Computed values

Calculations on SiCl₃OC(CH₃)(CHC(CH₃)(O))(a) → SiCl₂OC(CH₃)(CHC(CH₃)(O))(a) + Cl(a) on CoSi₂ (110) with Co/Si termination with optB88-vdW//rev-vdW-DF2 (remark: not checked against measurements; a lower, chelated state may have been missed) yield a ΔEr (each adsorbed species calculated separately) of -0.76 eV.

Calculations on the reaction SiH3CH3* → SiH2CH3* + H* on Co/Si-terminated CoSi(100) precovered with 6.8 CH3 per nm² (1.17 nm² cell) with r²SCAN+rVV10//rev-vdW-DF2 (remark: not checked against measurements; the layer rearranges into a higher form than its reference, and a lower one may exist; the slab's lower magnetic state isn't used) yield a ΔEr (each adsorbed species calculated separately) of -0.34 eV.

Calculations on the reaction cyclo[C(CH3)(NCH3)N(CH3)SiH]* → cyclo[C(CH3)(NCH3)N(CH3)Si]* + H* on Ni(111) with r²SCAN+rVV10//rev-vdW-DF2 (remark: not checked against measurements; a bond is so stretched that an adsorbate may be little more than its pieces) yield a ΔEr (each adsorbed species calculated separately) of -0.46 eV.

With optB88-vdW//rev-vdW-DF2, we obtain for the ALD surface step SiH₄* + F* → SiH₃* + HF* on Ru(0001) with 11.8 nm⁻² of preadsorbed F (1.02 nm² cell) (remark: not checked against measurements; an adsorbed state may be short-lived) a ΔEr (each adsorbed species calculated separately) of -1.16 eV.